Calculated properties

Formula; Case; Functional; Remark; Result
a-InGaZnO4 (cooling rate 3 K/ps); "H atom (neighbours Ga at 1.65 Å (which has 3 O), In at 2.02 Å (5 O); nearest O at 2.58 and 2.66 Å) at an O vacancy holding one H (charge +1; as H on metal; the missing O was bonded to 2 In and 1 Ga; nearest metals Ga at 1.9 Å, In at 2.0 Å, In at 2.4 Å, Ga at 3.3 Å and Zn at 3.4 Å)"; HSE06 on r2SCAN geometries; "such values missed their lab check, which had only other elements; a learned potential made the glass"; "quadrupole coupling C_Q of ²H 0.067 MHz; field-gradient asymmetry η 0.35"
amorphous In-Ga-Zn oxide (In:Ga:Zn = 5:1:3); O atom (neighbours Zn at 1.96 Å (which has 4 O), Zn at 2.09 Å (5 O), In at 2.16 Å (6 O), In at 2.18 Å (6 O)), defect-free, quenched sample 1; HSE06 ΔSCF on r2SCAN geometries; "not checked against measurements; a learned potential made the glass"; core-level O 1s binding-energy shift (relative to its element's mean in the defect-free film) 0.15 eV